DFT results

LaHI2, neutral H monovacancy in a sheet, supercell of 64 atoms
functional: r²SCAN+D3(BJ)-ATM
net spin moment of the cell: 1 μB
largest spin moment on one atom: 0.075 μB

V8Ga2C3N3 (space group P-3m1)
functional: HSE06
formation energy: -0.79 eV/atom